Computed values

According to HSE06, AgInTeSe [No. 9] (P1 order with 67% unlike pairs) has an energy relative to the I212121 order of -4.140 meV/atom.